## In3Ga3P2As4 (Cm, monoclinic)
PET-OMat-S (machine-learned potential) results
formation enthalpy: -0.26 eV per atom